Computed values

crystal; symmetry; functional; theoretical band gap [eV]
Cd2ZnS3; I-4m2; HSE06@PBE; 2.20